DFT results

PBEsol on HSE06 geometries predicts that a Mg-for-Hf substitution in monoclinic HfO$_2$ (P2$_1$/c, #14) (q = -1, S = 1/2, approximately C1 symmetry) (remark: this charge is never the stable one) has a net spin on all the Hf atoms of -0.03 electrons, a net spin on all the Mg atoms of 0.00 electrons and a net spin on all the O atoms of 1.04 electrons.